Computed values

crystal & symmetry & functional & width of hyperbolic range [eV] & mean interband ε2 from 800 to 2500 nm \\
\hline
Ta$_2$VRh intermetallic & P4/mmm & r2SCAN & 0.00 & 52 \\
La$_2$MgNi$_2$ intermetallic & Immm & r2SCAN & 0.00 & 40 \\
Hf$_2$Ni$_9$As (hafnium nickel arsenide) & P4/mmm & r2SCAN & 0.00 & 38 \\
B1 Ni4 Tm1 & No. 191 & r2SCAN & 0.00 & 46 \\
RhPt$_2$Zn$_4$ intermetallic & I4/mmm & r2SCAN & 0.00 & 20 \\
Sr$_2$MgAl$_3$ intermetallic & R-3m & r2SCAN & 0.00 & 30 \\
AuHf$_3$N$_2$ (gold hafnium nitride) & P6$_3$/mmc & r2SCAN & 0.00 & 42 \\
Pt3Cu3Ga2 & Pmmm & r2SCAN & 0.00 & 46 \\
Ca$_3$ScPt$_4$ intermetallic & P4/mmm & r2SCAN & 0.00 & 43 \\
Pd$_2$Zn$_2$In intermetallic & P4/mbm & r2SCAN & 0.00 & 17 \\
La$_4$PdAl intermetallic & P2$_1$/m & r2SCAN & 0.00 & 45 \\
LuOs$_2$Si$_2$ (lutetium osmium silicide) & I4/mmm & r2SCAN & 0.00 & 27 \\
Ca$_2$MgAg$_3$Ga$_4$ intermetallic & P-4m2 & r2SCAN & 0.00 & 32 \\
NbAuZn$_2$ intermetallic & P4/mmm & r2SCAN & 0.00 & 32 \\
Ca2RhIn3 & P63/mmc & r2SCAN & 0.00 & 28 \\
Y$_2$PdZn$_3$Ga$_4$ intermetallic & P-4m2 & r2SCAN & 0.00 & 33 \\
Ba2Ag7Zn2 & C2/m & r2SCAN & 0.00 & 43 \\
Fe$_6$Ge$_2$P & P-62m & r2SCAN & 0.00 & 37 \\
La5RuTe2 & Pbam & r2SCAN+rVV10 & 0.00 & 40 \\
Mg$_4$RhPt$_2$Au intermetallic & R-3m & r2SCAN & 0.00 & 22 \\
Au4Ga3Sn3 & P3m1 & r2SCAN & 0.00 & 52 \\
ScRuPtAl intermetallic & Pmmm & r2SCAN & 0.00 & 32 \\
AgAu$_5$ intermetallic & P-62m & r2SCAN & 0.00 & 8.3 \\
Au$_6$AlGe$_2$ (gold aluminum germanide) & C2/m & r2SCAN & 0.00 & 55 \\